First-principles data

| Formula | Symmetry | Case | Functional | Remark | Result |
|---|---|---|---|---|---|
| reaction Sc(N(CH3)2)3* + H* → Sc(N(CH3)2)2* + HN(CH3)2* on Sc/Si-terminated ScSi(010) (axes c < a < b) | - | - | RPBE//rev-vdW-DF2 | this method puts whole depositions too far uphill | reaction energy at infinite separation of the adsorbed species 0.90 eV |
| ferroelectric orthorhombic HfO2 | - | nearest-neighbor Ta_Hf–H_i pair, charge -3, spin 1/2, about C1 symmetry, nucleus: O with 3 Hf at 2.10 to 2.24 Å and 1 Ta at 2.33 Å, 2.33 Å from the atom with the most spin | DD-PBE0 on HSE06 geometries | the electron may be partly the host's own; the sign means little, as η is near 1 | ¹⁷O NQCC -1.20 MHz |
| In-Ga-Zn oxide (amorphous, 2:1:2 metal atomic ratio) | - | Ga atom (bonded to 4 O; 3.85 Å from the defect) at an O vacancy (charge +2; the missing O was bonded to 2 In, 1 Ga and 1 Zn; nearest metals Zn at 2.0 Å, Ga at 2.5 Å, In at 2.6 Å, In at 2.7 Å and Ga at 2.8 Å) | HSE06 on r2SCAN geometries | such values missed their lab check; a learned potential made the glass | gallium-71 quadrupolar coupling C_Q 19.5 MHz |
| gas-phase dissociation SiMe2(OtBu) → SiMe2 + OtBu | - | - | CCSD(T)//ωB97X-D3(BJ) | not checked against measurements | BDE at 0 K 3.84 eV |
| adlayer of iPr-amd on Al/Cu-terminated θ-CuAl2(101) | - | 1.88 nm² cell, iPr-amd: N,N'-diisopropylacetamidinate | RPBE//rev-vdW-DF2 | not checked against measurements; the surface itself rearranges | mean energy of formation per adspecies at a surface density of 2.1 nm⁻², relative to CH4(g), NH3(g) and H2(g) 9.38 eV |
| an O vacancy near the interface of SiO2 on the polar faces of 4H-SiC | - | 2.6 Å into the amorphous SiO2 from interface 2, the C face, (000-1), of 4H-SiC against SiO2, total charge 0, reaction: Si-Si + H2O → Si-OH + H-Si | r2SCAN+rVV10 | one path at one site in one model; the top is that of the reactants' approach, before the bond breaks; the reactants have a lower arrangement; the bond breaks after this top; not checked against measurements | ΔE‡ (forward) 0.86 eV |
| Si2H6* → SiH3SiH2* + H* on F-precovered, Si-terminated tetragonal WSi2(112) (16.9 F/nm²) | - | periodic surface cell of 1.24 square nanometres | harmonic transition-state theory on RPBE//rev-vdW-DF2 | the layer has a lower arrangement that the search missed; the surface itself rearranges; counts from the reactant's rearranged layer; the top may be too high, as its layer is in a higher form than the reactant's; may include a further rebuilding of the surface | log10 of the reactive sticking coefficient at 300 °C, neglecting site blocking by the layer -24.7 |
| alpha-quartz GeO2 | P3121, no. 152 | nearest-neighbor F_O–H_i pair, charge +1, spin 1/2, about C1 symmetry, nucleus: O with 2 Ge at 1.76 Å, 1.76 Å from the atom with the most spin | r2SCAN on HSE06 geometries | this charge is never the stable one | ¹⁷O NQCC -6.35 MHz; N↑ − N↓ in the atom's Voronoi cell 0.110 electrons |
| In-Zn-O in the amorphous phase (In:Zn at. ratio 1:3) | - | O atom (bonded to 3 In and 1 Zn at 2.08 to 2.23 Å), quenched, defect-free, sample ID 6 | HSE06 on r2SCAN geometries | such values missed their lab check; a learned potential made the glass | ¹⁷O quadrupolar coupling constant C_Q -2.20 MHz |
| fluorinated wurtzite ZnO(10-10), with 11.9 F per nm² | - | surface Zn atom (bonded to 2 F and O, and to S of the adsorbate; 0.2 Å below the adsorbate-free surface's top heavy atom) beside intact adsorbed EtSH, coverage 0.75 per nm² | r2SCAN ΔSCF on r2SCAN+rVV10 geometries | its lab check passed, but had no case like this; the surface is metastable, as it has a lower form; a bond of the surface opens | E_B(Zn 2p3/2) − E_B(substrate Zn 2p3/2) 0.84 eV; ΔBE_initial(Zn 2p3/2) vs. substrate peak 0.30 eV; Zn 2p3/2 XPS shift due to final-state effects, measured from the substrate's own peak 0.54 eV |
| the reaction TiCpCl2* → TiCpCl* + Cl* on Si-terminated TiSi(210) (axes b < c < a) | - | - | r2SCAN+rVV10//rev-vdW-DF2 | this method puts whole depositions too far uphill | reaction energy at infinite separation of the adsorbed species 0.32 eV |
| reaction AlBr2Cl* → AlBr2* + Cl* on Al-terminated D023-ZrAl3(110) | - | - | rev-vdW-DF2 | this method puts whole depositions too far uphill | reaction energy at infinite separation of the adsorbed species -0.07 eV |
| gas-phase ligand exchange between Sc(C2H5)Br2 and Zn(C2H5)2 to form Sc(C2H5)2Br and Zn(C2H5)Br | - | - | CCSD(T)//ωB97X-D3(BJ) | not checked against measurements | heat of reaction ΔH at 298 K 52.6 kJ/mol |
| a Ga dangling bond (backed by three N) with added F near the interface of Si3N4 on the polar faces of GaN | - | 0.6 Å into the GaN from interface 1, the Ga face, (0001), of GaN against Si3N4 | r²SCAN | one site in one model; one charge is only metastable; the glass itself may hold the carrier; a lower structure may be missing; the passivant also bonds to other atoms; involves a charge at which the stack's own anions bond to each other; the carrier is trapped on other atoms nearby; the same calculation in HSE06 missed its lab check | thermodynamic charge transition level ε(+2/+1) referenced to the GaN valence band maximum -0.10 eV |
| dissociation of adsorbed HCHO to adsorbed CH2 and O on Rh(111) with 1.9 preadsorbed acetylacetonate ligands per nm² | - | 1.57 nm² cell, acac: acetylacetonate | harmonic transition-state theory on rev-vdW-DF2 | this method missed its lab check on clean surfaces' barriers | base-10 logarithm of the forward reaction rate constant in s⁻¹ at 200 °C 1.8; base-10 logarithm of the forward reaction rate constant in s⁻¹ at 300 °C 3.8; base-10 logarithm of the forward reaction rate constant in s⁻¹ at 400 °C 5.2; 300 °C reverse rate constant per site at unit coverages, log10(k/s⁻¹) 1.3 |
| diamond cubic Si | Fd-3m | Au on Si's site next to Sb on Si's site, charge +1, spin 1/2, about Cs symmetry, nucleus: Sb with 3 Si at 2.53 to 2.54 Å and 1 Au at 2.61 Å, part of the defect, 4.08 Å from the atom with the most spin | DD-PBE0 on HSE06 geometries | the ground state is unsure | C_Q(¹²¹Sb) 263 MHz; N↑ − N↓ in the atom's Voronoi cell 0.015 electrons |